First-principles data

Within r2SCAN+rVV10, As$_2$CsS$_3$ in Imm2 is found to have a volume of 31.6 Å³/atom.
Within DFT-HSE06, CdZnGe2As4 in I-42m is found to have a density of 5.37 g/cm³ and an energy above competing phases of 57 meV/atom.
Ni$_4$SbSn$_3$ in Pmm2 was studied in r2SCAN+rVV10, where its density equals 8.81 g/cm³, its energy above competing phases equals 0 meV/atom, its cohesive energy equals 4.37 eV/atom and its states at Fermi level equals 0.45 per eV per atom.
Na$_5$O$_4$Tl in Pbca was studied in DFT-r2SCAN, where its density equals 4.13 g/cm³, its energy above competing phases equals -41 meV/atom and its cohesive energy equals 3.22 eV/atom.
Within DFT-r2SCAN, the (001) surface of Ba6SnO2 in C2/m (remark: on (001), next to Ba) is found to have a barrier to splitting adsorbed NH3 in r2SCAN of 0.85 eV, a barrier to splitting gaseous NH3 in r2SCAN of 0.29 eV, an energy of NH3's fragments side by side in r2SCAN of -1.83 eV and a transition-state energy for splitting NH3 in r2SCAN of 0.29 eV.
The (10-10) facet of TaC (tantalum carbide) in P6$_3$/mmc (slab: large) was studied in RPBE, where its adsorption energy of O by RPBE equals -1.36 eV.
Within DFT-r2SCAN, SnO$_2$ (tin dioxide) in Fd-3m is found to have a density of 5.63 g/cm³ and a cohesive energy of 4.59 eV/atom. Measurements on SnO2 (P42/mnm) find a cohesive energy of 1381.1 kJ/mol (atomisation enthalpy at 298 K). Measurements on SnO2 (cassiterite, P42/mnm) find a density of 6.99 g/cm³ (pure material).
Within DFT-HSE06, LuO$_3$Ti in Cc is found to have a calculated least direct gap of 1.30 eV.
AgBaNaO$_4$Si in P2$_1$3 was studied in DFT-r2SCAN, where its magnetic moment equals 0.00 μB/atom.
Within DFT-r2SCAN, Ba$_5$Nb$_{16}$O$_{25}$ in I4/mmm is found to have a magnetic moment of 0.00 μB/atom.
TmI3 in Cmcm was studied in r2SCAN+rVV10 (remark: 4f moments left out), where its magnetic moment equals 0.00 μB/atom.
Within r2SCAN+rVV10, SiAs2O5 in Pbcm is found to have a hole self-trapping energy of 0.22 eV and a depth of the self-trapped hole's level of 1.22 eV.
BiCs$_2$Se$_3$Tl in P-1 was studied in r2SCAN+rVV10, where its formation energy equals -0.87 eV/atom.
The (112) facet of Au$_7$CuInNb in Cm was studied in DFT-r2SCAN, where its surface energy equals 1.04 J/m2.
Within DFT-r2SCAN, the (111) facet of AlAuZn in F-43m is found to have a surface energy of 0.95 J/m2.
PrB$_4$ (praseodymium tetraboride) in P4/mbm was studied in DFT-r2SCAN, where its shear modulus equals 160 GPa and its Young's modulus equals 370 GPa.